Simulation summary

With PBE, we obtain for Sc2NiB6 [P2/m] a shear modulus of 153 GPa and a Young's modulus of 367 GPa.